substitutional Al on the Ga site near the interface of Al2O3 on GaN(0001), 0.8 Å into GaN from interface 1, Ga-polarity (0001) face of GaN touching Al2O3, 3 bonds to N and 1 to O by TASK (remark: one site in one model; shallow levels aren't counted) => defect charge q stable over the whole GaN bandgap 0.00 e